At the LAK on r2SCAN geometries level, an O atom (bonded to 3 Ga; 2.90 Å from the defect) at an O vacancy holding one H (charge -1; as H on metal; the missing O was bonded to 3 Ga; nearest metals Ga at 1.8 Å, Ga at 1.8 Å, Ga at 1.9 Å, Zn at 3.6 Å and Ga at 3.6 Å) in amorphous Ga-Zn oxide (Ga:Zn = 5:1) (remark: such values missed their lab check; a learned potential made the glass; metals trap two of the electrons) shows a ¹⁷O C_Q of 5.85 MHz.

At the HSE06 on r2SCAN geometries level, a Zn atom (bonded to 4 O; 3.53 Å from the defect) at interstitial H (charge +1; as a hydroxyl; nearest metals Ga at 2.4 Å, Ga at 2.4 Å, Zn at 2.5 Å, Zn at 2.6 Å and Zn at 2.9 Å) in amorphous Ga-Zn-O with Ga:Zn = 1:1 (remark: such values missed their lab check; a learned potential made the glass) shows a ⁶⁷Zn quadrupolar coupling constant C_Q of -20.2 MHz.

At the DFT (r2SCAN) level, Mg-substituted SiGe (F-43m, 1.56% Mg occupancy on the Si site, 3.7×10²⁰ cm⁻³) (ordered alloy, periodic dopants in charge state q = 0, undoped lattice parameters from r2SCAN, w/o SOC) (remark: not checked against measurements; its carriers are neither clearly free nor bound) shows a net magnetic moment per dopant of 0.21 μ_B, a site-projected magnetic moment of Mg of 0.01 μ_B and a magnetic moment on the ligands of Mg of 0.05 μ_B.

According to r2SCAN on HSE06 geometries, the Ge$_\text{Zr}$-Si$_\text{Zr}$ complex in m-zirconium(IV) oxide (charge +1, spin 1/2, about C1 symmetry, nucleus: Zr with 7 O at 2.04 to 2.29 Å, 2.19 Å from the atom with the most spin) (remark: the isotropic part lacks core polarization; in a test radical the isotropic part was over 25% off the all-electron value) has a ⁹¹Zr anisotropic hyperfine coupling constant b (A∥ = a + 2b) of -1.01 MHz.

According to r2SCAN+rVV10, the reaction O(surface) + F2(g) → 2 F(surface) + 1/2 O2(g) on anatase TiO$_{2}$(001) after O-to-F exchange of 3.1 O atoms/nm² (2 F per O removed), starting from the clean surface (surface unit cell of 1.28 nm²) (remark: not checked against measurements; the starting surface has a lower form) has an avg. reaction energy, zero to current coverage of -5.64 eV.

At the r2SCAN molecular dynamics level, the recoil ejection of SiH from the surface of Si$_{0.5}$Ge$_{0.5}$ (100) (2×1) dimer-reconstructed surface, one H per dimer atom, with 3.3 extra O/nm² (outward normal recoil of the entire SiH group, E = 15.58 eV (1 Si-Ge + 2 Si-O bonds to the substrate, Si depth 1.36 Å from the topmost atom), 1.22 nm² lateral cell, 0 K, 1 trajectory) shows a magnetic moment summed over the atomic spheres of the SiH at 66.25 fs of 0.17 μ_B and a magnetic moment summed over the atomic spheres of the SiH at 86.55 fs of 0.23 μ_B.

According to harmonic transition-state theory on rev-vdW-DF2, RuO$_{4}$(ads) → RuO$_{3}$(ads) + O(ads) over Cl-precovered (6.2 per nm²) Ru/Si-terminated RuSi(110) of the CsCl type (0.97 nm² surface supercell) (remark: this method missed its lab check on clean surfaces' barriers; the saddle has no imaginary mode on a rigid slab; the surface itself rearranges; the layer rearranges into a higher form than its reference, and a lower one may exist; the search may have missed a lower arrangement of the layer; may be too fast, as any rise to the separated fragments isn't counted) has a log₁₀ of the reaction probability per gas-surface collision at 300 °C, without blocking by the layer of 0.0.

At the DFT (r2SCAN) level, Co solute atom at the Σ3 (112) symmetric tilt grain boundary about [1$\bar{1}$0] in fcc Ir (solute concentration at the boundary of 1 atom/0.72 nm²) (remark: this method missed its lab check) shows a ΔE$_{seg}$ for the most stable segregation site, bulk Ir substitutional reference (negative = attractive) of -0.10 eV.

At the hybrid DFT (HSE06) level, near-interface C_O plus F in an a-HfO$_{2}$/a-In$_{2}$O$_{3}$ stack (within non-crystalline In$_{2}$O$_{3}$, 6.4 Å from interface no. 1) (remark: one site in one model; includes a wider rearrangement of the stack; a lower state of another sort isn't counted; an unsure charge correction; its depth differs with its charge; not checked against measurements) shows a F dissociation energy to interstitial F 5.8 Å into a-In$_{2}$O$_{3}$, E$_{F}$ at the VBM of a-In$_{2}$O$_{3}$ of 0.85 eV, a F binding energy relative to interstitial F 5.8 Å into a-In$_{2}$O$_{3}$, positive if bound, E$_{F}$ at midgap of a-In$_{2}$O$_{3}$ of 0.85 eV and an energy to release F to an interstitial site 5.8 Å into amorphous In$_{2}$O$_{3}$, Fermi level at the CBM of amorphous In$_{2}$O$_{3}$ of 0.85 eV.

According to HSE06 on r2SCAN geometries, a Zn atom (bonded to 4 O; 3.92 Å from the defect) at interstitial H (charge -1; as a hydroxyl; nearest metals Ga at 2.2 Å, Ga at 2.5 Å, Zn at 2.6 Å, Zn at 2.6 Å and Zn at 2.9 Å) in amorphous Ga-Zn-O with Ga:Zn = 1:5 (remark: such values missed their lab check; a learned potential made the glass; it may ionize in a larger cell; metals trap two of the electrons, and in HSE06 such forms are almost never as stable as charge +1) has a ⁶⁷Zn quadrupolar coupling constant C_Q of 23.1 MHz.

According to r2SCAN+rVV10, the etch step *NiF + *F → NiF2(g) (the Ni is an adatom, and takes F from the terrace) on NiAl(110) with 9.7 F per nm² on its terrace (0.92 nm² cell) (remark: not checked against measurements; includes a rearrangement of the surface; other bonds change too; the open-shell product is less sure) has a ΔE$_{des}$ of the gaseous product of 3.49 eV.

At the DFT (r2SCAN) level, indium monophosphide (P6$_{3}$mc) (wurtzite phase, under pure shear stress on the (0001) plane in the [2$\bar{1}$$\bar{1}$0] direction) shows a minimum acoustic wave modulus ρv_min² (28% shear strain) of 5.0 GPa.

At the hybrid DFT (HSE06) level, P on Si's site next to Y on Zr's site in ZrSiO4 (I41/amd) (in its lowest form at each charge) (remark: not checked against measurements) shows a formation energy change ΔE$_{form}$ of the defect in charge state 0 for a -1.5% hydrostatic change in cell volume of 134 meV, a formation energy change ΔE$_{form}$ of the defect in charge state 0 for a +1.5% hydrostatic change in cell volume of -135 meV, a ΔE$_{form}$ (-2% biaxial strain, (001) plane, q = 0) of 333 meV, a ΔE$_{form}$ (+2% biaxial strain, (001) plane, q = 0) of -326 meV, a strain-induced shift in formation energy for the lowest-energy defect orientation, uniaxial stress along [100], -1% strain, q = 0 of 79 meV and a strain-induced shift in formation energy for the lowest-energy defect orientation, uniaxial stress along [100], +1% strain, q = 0 of -80 meV.

At the DFT (PBEsol) level, the band of the Si-O stretch of OH bonded to Si (mixed with the bend of OH bonded to Si; motion of the slab's own bonds; the higher in wavenumber of 2 such; 4 modes per cell) at the reacting site after the step O-H* + Si(nPr)(OMe)3 → O-Si(nPr)(OMe)2* + MeOH on α-cristobalite SiO$_{2}$(101) surface with 4.9 single silanol groups per nm² (1.6 nm² supercell) (remark: not checked against measurements; the product may have lower forms; rough, from few k-points) shows a per-cell infrared absorption intensity summed over x and y in the surface plane of 310 km/mol.

At the rev-vdW-DF2 level, SiH2I adsorbed on Si-terminated tetragonal WSi2(112) precovered with 4.8 CH3 per nm² (1.24 nm² cell) (remark: the surface itself rearranges) shows a d$_{min}$(Si–W), adsorbate Si to surface W of 2.48 Å, a shortest Si(adsorbate)–Si(surface) bond length of 2.80 Å, a d$_{min}$(H–Si), adsorbate H to surface Si of 1.76 Å, a r$_{max}$(Si–H), adsorbate-internal bonds of 1.60 Å and an adsorbate Si–I bond length of 2.60 Å.

According to optB88-vdW//rev-vdW-DF2, the reaction ZrCpCl3* → ZrCpCl2* + Cl* on Al-terminated D023-ZrAl3(110) (remark: the same calculation in rev-vdW-DF2 missed its lab check) has an activation barrier relative to the adsorbed reactant of 0.11 eV and an apparent activation energy relative to the gas-phase reactant of -1.55 eV.

According to optB88-vdW//rev-vdW-DF2, the elementary step SiH$_{4}$* → SiH$_{3}$* + H* on tetragonal MoSi$_{2}$(112) (Si termination) with CO pre-adsorbed at 9.7 per nm² (1.24 nm² surface supercell) (remark: the same calculation in rev-vdW-DF2 missed its lab check on clean surfaces' barriers; the layer has a lower arrangement that the search missed; the surface itself rearranges; may include a further rebuilding of the surface; it binds differently on the clean surface; the top lies below the separated reactants or products) has a difference in gas-referenced transition-state energy between the covered and clean surfaces (covered − clean) of 0.32 eV.

According to rev-vdW-DF2, the reaction SiCH3* → CH3* + Si* on Si-terminated IrSi(011) (axes b < a < c) precovered with 12.7 Si per nm² (1.57 nm² surface supercell) (remark: this method missed its lab check on clean surfaces' barriers; the surface itself rearranges) has an activation barrier relative to the adsorbed reactant of 1.58 eV and an E$_{TS}$ − E(separately adsorbed products) of 1.83 eV.

According to HSE06 (relaxed in HSE06), interstitial F in amorphous In2O3 (at a site where it rests at charge -1 as a fluoride ion, with F bonded to In at 2.17 Å, In at 2.19 Å, In at 2.59 Å, Fermi level at the conduction band minimum, against ½F2) (remark: a learned potential made the glass; not checked against measurements; one site in one model) has a formation energy of the defect in the -1 charge state of -2.53 eV.

According to r2SCAN+rVV10//rev-vdW-DF2, atomic H adsorbed on Al-terminated RuAl(100) precovered with 2.5 acac per nm² (1.61 nm² cell, acac: acetylacetonate) (remark: the same calculation in rev-vdW-DF2 missed its lab check on clean surfaces) has a ΔE$_{form}$, H$_{2}$(g) reference of -0.22 eV.

At the transition-state theory on RPBE//r2SCAN+rVV10 level, the etch step (*Ge)3GeBr + H2O(g) → (*Ge)2GeBr(OH) + *GeH (H2O breaking the Ge-Ge back bond) on Ge(111) with a full layer of H, one on each top Ge atom (surface unit cell of 1.25 nm²) (remark: r2SCAN+rVV10 missed its lab check on barriers) shows a log10 of the pseudo-first-order rate constant in s⁻¹ per free site, from the gas at 1 Torr and 25 °C of -38.8, a log10 of the pseudo-first-order rate constant in s⁻¹ per free site, from the gas at 1 Torr and 250 °C of -21.2 and a log10 of the pseudo-first-order rate constant in s⁻¹ per free site, from the gas at 1 Torr and 600 °C of -11.6.

According to optB88-vdW//rev-vdW-DF2, the reaction RhH(CO)4* → RhH(CO)3* + CO* on Rh(111) precovered with 7.9 O per nm² (1.01 nm² cell) (remark: the same calculation in rev-vdW-DF2 missed its lab check on clean surfaces' barriers; a ligand is bound by another atom than usual; the layer rearranges into a higher form than its reference, and a lower one may exist; an adsorbed state may be short-lived; it may split as it lands; the search may have missed a lower arrangement of the layer; no saddle, and the path may rise further) has an energy barrier of the proposed pathway from the adsorbed reactant of 0.12 eV.

According to harmonic transition-state theory on r2SCAN+rVV10//rev-vdW-DF2, the reaction step from WF$_{6}$* and Si(CH$_{3}$)$_{3}$* to WF$_{5}$* and SiF(CH$_{3}$)$_{3}$* on the W(110) facet (remark: the same calculation in rev-vdW-DF2 missed its lab check on barriers; the path may rise further; a lower path, on which other bonds change too, may exist; only an estimate, as no saddle converged; further bonds break past the saddle) has a log10 of the reverse rate constant in s⁻¹ at 300 °C, per site at unit coverages of -5.9.

At the HSE06 ΔSCF on r2SCAN geometries level, an In atom (with a share of the trapped electrons; neighbours O at 2.12, 2.21, 2.22 and 2.34 Å; H at 2.11 Å; nearest metal Ga at 2.53 Å; 1.82 Å from the defect) at an O vacancy holding one H (charge -1; as H on metal; the missing O was bonded to 2 In and 1 Ga; nearest metals Ga at 1.7 Å, In at 1.8 Å, In at 2.2 Å, Ga at 3.1 Å and Ga at 3.4 Å) in amorphous In-Ga-Zn oxide (In:Ga:Zn = 3:2:1) (remark: not checked against measurements; a learned potential made the glass; it may ionize in a larger cell; metals trap two of the electrons, and in HSE06 such forms are almost never as stable as charge +1; without the cell's charged background, about 0.2 eV higher per unit of positive charge) shows an In 3d core-level shift (CLS) from the mean In binding energy in the pristine film of -0.55 eV.